{"compound": "trigonal Ga2Co3Ta", "space_group": "No. 164", "method": "r²SCAN", "unscreened Drude plasma energy [eV]": 2.18, "smallest principal Drude plasma energy ħω_p [eV]": 2.06, "lowest plasmon frequency [eV]": 16.83, "solar absorptance of an opaque sample [%]": 49, "VLT (10 nm film) [%]": 21, "spectral width of the hyperbolic regime [eV]": 0.00}
{"compound": "TlInO2", "space_group": "R-3m", "method": "r²SCAN", "energy separation ΔE to the next valence band [eV]": 0.89}
{"compound": "rhombohedral InAu2Ba", "space_group": "No. 166", "method": "r²SCAN", "spectral width of the hyperbolic regime [eV]": 0.00, "average interband contribution to Im(ε) in the 800–2500 nm range": 22}
{"compound": "trigonal Cd2RaSb2", "space_group": "No. 164", "method": "r²SCAN+rVV10", "electron mass m* in the basal (ab) plane [m_0]": 0.076, "electron mass parallel to the c-axis [m_0]": 11}
{"compound": "BiSc4TeSe2", "space_group": "P2/m", "method": "r²SCAN", "calculated band gap with SOC [eV]": 0.00}
{"compound": "Sr2HfS4", "space_group": "Pbam", "method": "r²SCAN+rVV10", "electron DOS effective mass [m_0]": 0.92, "electron effective density of states (Nc) at room temperature [cm^-3]": 2.2e+19, "energy offset of the second conduction band from the first [eV]": 0.03, "hole effective mass mp* [m_0]": 0.82, "density of states effective mass of holes [m_0]": 0.82, "effective density of states in the valence band at room temperature [cm^-3]": 1.9e+19}
{"compound": "triclinic Zn2MnP2O8", "space_group": "No. 2", "method": "r²SCAN+U", "hydrostatic pressure coefficient of the energy gap [meV/GPa]": 10.7, "calculated derivative of the band gap with respect to ln V [eV]": -0.91, "calculated aV (lowest direct gap) [eV]": -0.78, "volume dependence of the magnetic moment, ∂ln m/∂ln V": 0.00, "bulk modulus under hydrostatic loading [GPa]": 85.4}
{"compound": "cubic CuAg3Cs4F12", "space_group": "No. 229", "method": "r²SCAN+U", "Vzz(Cu) [×10²¹ V/m²]": 0.00}
{"compound": "Mg7InBi6", "space_group": "R3", "method": "r²SCAN+rVV10", "free-carrier plasma frequency [eV]": 1.94, "Fermi velocity vF (rms) [×10⁵ m/s]": 3.58, "resistivity–mean free path product (ρλ) [×10⁻¹⁶ Ω m²]": 48.2, "minimum plasma energy ħω_p [eV]": 1.86, "ωp,max [eV]": 2.09, "ρ0λ along the best axis [×10⁻¹⁶ Ω m²]": 41.3}
{"compound": "tetragonal PtRhV2H", "space_group": "No. 123", "method": "r²SCAN", "mean net atomic charge of V from Bader analysis [e]": 1.14, "mean net atomic charge of Rh from Bader analysis [e]": -0.51, "mean net atomic charge of Pt from Bader analysis [e]": -1.34, "mean net atomic charge of H from Bader analysis [e]": -0.44}
{"compound": "orthorhombic ZrInBa2Te5", "space_group": "No. 36", "method": "r²SCAN+rVV10", "ΔEf [eV/atom]": -1.33}
{"compound": "monoclinic CeSr2NaS4", "space_group": "No. 10", "method": "r²SCAN+rVV10", "average volume of sodium atoms by Bader partitioning [Å³]": 9.4, "average volume of strontium atoms by Bader partitioning [Å³]": 18.6, "average volume of cerium atoms by Bader partitioning [Å³]": 20.7, "average volume of sulfur atoms by Bader partitioning [Å³]": 34.6}
{"compound": "trigonal Fr2ZrP2O8", "space_group": "No. 164", "method": "r²SCAN", "NN P–O separation [Å]": 1.51, "NN Zr–O separation [Å]": 2.08, "NN Fr–O separation [Å]": 3.12}
{"compound": "CaRuRhSi2", "space_group": "I-4m2", "method": "r²SCAN", "imaginary dielectric function ε2 (interband only) at 3 eV": 12, "imaginary dielectric function ε2 (interband only) at 5 eV": 6.1}
{"compound": "hexagonal Ir6CrV", "space_group": "No. 187", "system": "193Ir Mössbauer effect", "method": "r²SCAN", "mean isomer shift δ with respect to metallic iridium [mm/s]": 0.64}
{"compound": "tetragonal AgCaCl4", "space_group": "No. 109", "method": "r²SCAN+rVV10", "NN Ag–Cl separation [Å]": 2.46, "NN Ca–Cl separation [Å]": 2.70}
{"compound": "orthorhombic Al4PdLa", "space_group": "No. 63", "method": "r²SCAN", "La 5d projected DOS at the Fermi level (states/eV per La atom)": 0.50, "La 4f projected DOS at the Fermi level (states/eV per La atom)": 0.10, "Pd 4d projected DOS at the Fermi level (states/eV per Pd atom)": 0.13, "Al 3p projected DOS at the Fermi level (states/eV per Al atom)": 0.25}
{"compound": "tetragonal IrRhSrSi2", "space_group": "No. 119", "method": "r²SCAN", "lightness (L*)": 71, "a* value": 0.00, "yellowness (b*)": 5, "C* (CIELAB color)": 5}
{"compound": "cubic RhBa2SbO6", "space_group": "No. 225", "method": "r²SCAN", "g(EF) [per eV per atom]": 0.19}
{"compound": "orthorhombic La4AsSe3", "space_group": "No. 65", "method": "r²SCAN+rVV10", "modulus of rigidity [GPa]": 39.7, "tensile modulus [GPa]": 101, "Poisson's coefficient ν": 0.27, "volumetric mass density [g/cm³]": 6.33, "bulk modulus under hydrostatic loading [GPa]": 74.2, "universal anisotropy index A^U": 2.1}
{"compound": "NbRh4Zn3", "space_group": "P4/mmm", "method": "r²SCAN", "small-sphere absorption in water over the 400–700 nm range [μm²/μm³]": 8.9, "small-sphere absorption in water over the 700–1350 nm range [μm²/μm³]": 4.1}
{"compound": "orthorhombic Ag4Ca4Ba3", "space_group": "No. 71", "method": "r²SCAN", "spectral position of the reflectivity minimum [nm]": 430, "reflectance at the dip [%]": 39}
{"compound": "tetragonal Co3MgSc4", "space_group": "No. 123", "method": "r²SCAN", "average interband contribution to Im(ε) in the 800–2500 nm range": 24}
{"compound": "monoclinic In2PdK3O6", "space_group": "No. 12", "method": "HSE", "size of the largest magnetic moment inside any palladium atomic sphere [μB]": 0.57, "size of the largest magnetic moment inside any oxygen atomic sphere [μB]": 0.15}
{"compound": "ScMg2Pt3", "space_group": "P4/mmm", "method": "r²SCAN", "Sc 3d projected DOS at the Fermi level (states/eV per Sc atom)": 0.37, "Pt 5d projected DOS at the Fermi level (states/eV per Pt atom)": 0.13}
{"compound": "monoclinic C4H12CoN2O6S2", "space_group": "No. 14", "method": "r²SCAN+rVV10", "average volume of nitrogen atoms by Bader partitioning [Å³]": 12.3, "average volume of hydrogen atoms by Bader partitioning [Å³]": 5.0, "average volume of cobalt atoms by Bader partitioning [Å³]": 9.5, "average volume of carbon atoms by Bader partitioning [Å³]": 8.0, "average volume of oxygen atoms by Bader partitioning [Å³]": 15.9, "average volume of sulfur atoms by Bader partitioning [Å³]": 5.1}
{"compound": "La2CuScTe5", "space_group": "Cmc21", "method": "r²SCAN+rVV10", "n(La 5d) per atom summed over filled states": 1.9, "n(La 4f) per atom summed over filled states": 0.2, "lanthanum 4f band centre (filled states only, valence band top at zero) [eV]": -1.91, "n(Cu 3d) per atom summed over filled states": 9.8, "copper 3d band centre (filled states only, valence band top at zero) [eV]": -2.48, "n(Sc 3d) per atom summed over filled states": 1.8}
{"compound": "Ti3IrN", "space_group": "Imma", "method": "r²SCAN", "unscreened Drude plasma energy [eV]": 3.14, "smallest principal Drude plasma energy ħω_p [eV]": 2.82, "lowest plasmon frequency [eV]": 12.93, "solar absorptance of an opaque sample [%]": 47, "VLT (10 nm film) [%]": 31, "spectral width of the hyperbolic regime [eV]": 0.00}
{"compound": "La3Sb2O", "space_group": "Pnma", "method": "r²SCAN+rVV10", "n(La 5d) per atom summed over filled states": 1.8, "occupied La 5d band center relative to the Fermi level [eV]": -2.96, "n(La 4f) per atom summed over filled states": 0.2, "occupied La 4f band center relative to the Fermi level [eV]": -2.68, "n(Sb 5s) per atom summed over filled states": 1.5, "occupied Sb 5s band center relative to the Fermi level [eV]": -9.22}
{"compound": "rhombohedral InTlAt2", "space_group": "No. 166", "method": "r²SCAN+rVV10", "ΔE_hull [meV atom⁻¹]": 35, "volumetric mass density [g/cm³]": 7.10, "DFT+SOC formation energy [eV/atom]": -0.337}
{"compound": "Sc6PdIn2", "space_group": "P-62m", "method": "r²SCAN", "Vzz(Pd) [×10²¹ V/m²]": 17.1, "EFG asymmetry (Pd)": 0.00, "magnitude of e²qQ/h at the Pd site [MHz]": 273, "max. NQR freq. (Pd) [MHz]": 82.0, "Vzz(In) [×10²¹ V/m²]": 18.7, "EFG asymmetry (In)": 0.00}
{"compound": "hexagonal SnAg", "space_group": "No. 194", "method": "r²SCAN", "lightness (L*)": 94, "a* value": -1, "yellowness (b*)": 3, "C* (CIELAB color)": 3}